Relaxed structures from a DFT study of the aqueous oxidation of the Ge-Ge bond of Ge(OGeH3)3-GeH3 (a cluster model of germanium under its native oxide) by HO2⁻; 3 further explicit waters, multistep oxidation

They can include metastable forms and fragments. Learned potentials proposed many of the starting structures.

The reactants' complex (5 Ge, 19 H and 8 O atoms, charge -1, singlet), relaxed in B3LYP-D4 in a continuum of water:
32
pbc="F F F"
Ge -2.214 0.721 1.288
O -1.26 -0.103 -0.033
Ge 0.154 -1.183 0.207
O 1.531 -0.059 0.499
Ge 2.896 -0.304 1.685
O -0.051 -1.972 1.799
Ge -1.282 -3.225 2.267
Ge 0.473 -2.649 -1.706
O -0.128 2.247 -2.302
O -1.212 1.267 -2.417
O 2.083 0.76 -2.2
O -1.442 4.504 -2.188
O 0.583 2.625 0.268
H -3.294 -0.28 1.734
H -1.258 1.071 2.437
H -2.81 1.959 0.608
H 3.977 0.673 1.201
H 3.341 -1.771 1.593
H 2.367 0.055 3.081
H -1.894 -2.721 3.582
H -0.515 -4.545 2.451
H -2.322 -3.315 1.137
H -0.104 -1.96 -2.949
H 1.98 -2.898 -1.858
H -0.268 -3.963 -1.413
H -1.204 0.806 -1.543
H 2.053 0.47 -1.267
H 1.26 1.328 -2.287
H -1.711 4.589 -1.262
H -0.929 3.631 -2.229
H 0.928 1.737 0.487
H 0.27 2.507 -0.673

The products' complex (5 Ge, 19 H and 8 O atoms, charge -1, singlet), relaxed in B3LYP-D4 in a continuum of water:
32
pbc="F F F"
Ge -0.639 3.336 0.154
O -1.448 1.866 -0.54
Ge -1.079 0.16 -0.149
O -2.424 -0.436 0.865
Ge -3.739 0.571 1.613
O 0.363 0.188 0.92
Ge 0.388 0.02 2.732
Ge 1.316 -3.229 0.275
O 1.02 -2.633 -1.412
O -0.827 -0.787 -1.559
O 0.438 0.501 -3.479
O 2.719 -0.813 -2.565
O 2.804 0.766 -0.238
H -0.692 3.252 1.688
H -1.477 4.504 -0.388
H 0.808 3.375 -0.363
H -4.689 1.022 0.491
H -4.424 -0.391 2.595
H -3.098 1.771 2.328
H 0.007 -1.426 3.085
H -0.605 1.03 3.325
H 1.842 0.345 3.102
H 1.897 -4.642 0.097
H 2.327 -2.298 0.967
H -0.031 -3.249 1.017
H 0.074 0.189 -4.32
H 2.22 -1.556 -2.144
H -0.093 0.022 -2.765
H 2.82 0.221 -1.057
H 2.003 -0.306 -3.014
H 0.286 -1.933 -1.434
H 1.932 0.563 0.171

An intermediate (5 Ge, 19 H and 8 O atoms, charge -1, singlet), relaxed in B3LYP-D4 in a continuum of water:
32
pbc="F F F"
Ge 1.542 1.952 2.205
O 0.675 0.645 1.321
Ge -0.616 -0.577 2.061
O -2.087 0.241 1.166
Ge -2.06 1.86 0.368
O -0.318 -1.858 0.672
Ge 1.168 -2.856 0.466
Ge 3.604 1.328 -1.458
O 1.763 1.457 -1.588
O 1.228 0.179 -1.148
O -2.196 -2.376 -1.166
O -4.198 -1.202 0.433
O -0.882 -0.573 -2.844
H 1.671 3.138 1.234
H 2.93 1.426 2.622
H 0.713 2.334 3.448
H -1.221 1.828 -0.92
H -1.511 2.909 1.355
H -3.538 2.154 0.038
H 1.274 -3.173 -1.036
H 2.394 -2.063 0.957
H 1.007 -4.155 1.285
H 3.926 1.046 0.015
H 4.031 0.181 -2.384
H 4.051 2.714 -1.94
H -1.409 -1.2 -2.297
H -1.502 -2.213 -0.468
H -3.01 -2.014 -0.754
H -4.82 -0.581 0.025
H -3.436 -0.634 0.748
H -0.163 -0.28 -2.243
H 0.99 0.365 -0.172

An intermediate (5 Ge, 19 H and 8 O atoms, charge -1, singlet), relaxed in B3LYP-D4 in a continuum of water:
32
pbc="F F F"
Ge 0.593 -1.803 3.797
O 1.138 -1.376 2.139
Ge 0.09 -0.572 0.811
O 0.868 1.157 0.964
Ge 1.905 1.74 2.315
O 1.136 -1.164 -0.642
Ge 2.907 -1.509 -0.636
Ge -2.777 -0.413 -0.283
O -4.421 0.145 -2.422
O -4.541 -0.254 -1.029
O -2.027 -0.229 -4.053
O 0.353 2.682 -1.149
O 0.319 0.373 -2.735
H -0.757 -1.114 4.086
H 1.682 -1.31 4.768
H 0.447 -3.337 3.875
H 1.195 1.476 3.658
H 3.277 1.042 2.28
H 2.063 3.255 2.074
H 3.322 -1.55 -2.12
H 3.155 -2.876 0.031
H 3.661 -0.395 0.112
H -2.231 0.989 -0.556
H -3.246 -0.747 1.134
H -2.199 -1.548 -1.129
H 0.305 1.243 -2.276
H -2.778 -0.128 -3.439
H -1.223 -0.014 -3.521
H -4.549 1.11 -2.381
H 0.576 2.153 -0.328
H 1.138 3.221 -1.322
H 0.618 -0.25 -2.023

An intermediate (5 Ge, 19 H and 8 O atoms, charge -1, singlet), relaxed in B3LYP-D4 in a continuum of water:
32
pbc="F F F"
Ge -0.933 2.707 -0.668
O -0.261 1.516 0.532
Ge 0.499 -0.082 0.02
O -0.759 -0.196 -1.418
Ge -0.343 -0.626 -3.112
O 1.897 0.245 -1.082
Ge 3.607 -0.231 -0.741
Ge 0.085 -2.384 0.743
O 1.593 0.136 1.714
O 1.923 1.531 1.999
O -3.17 -0.678 -0.367
O -0.281 -0.337 3.695
O -2.409 0.621 2.027
H -0.044 2.734 -1.919
H -2.388 2.336 -0.988
H -0.862 4.043 0.096
H 0.276 0.596 -3.818
H 0.632 -1.819 -3.126
H -1.683 -1.011 -3.772
H 4.273 -0.244 -2.129
H 3.621 -1.631 -0.101
H 4.259 0.818 0.175
H 1.089 -2.881 1.8
H 0.208 -3.276 -0.511
H -1.341 -2.53 1.302
H 1.128 1.967 1.612
H -2.285 -0.524 -0.805
H -3.229 -1.64 -0.269
H 0.43 -0.189 3.025
H -1.1 -0.115 3.205
H -1.65 1.065 1.584
H -2.78 0.079 1.296
